formula  functional  adhesion energy [meV/Å^2]  interlayer distance [Å]  interface dipole [eV]
vertical PbFI/WSi2N4 heterostructure of monolayers  r2SCAN+rVV10  14.31  3.546  0.029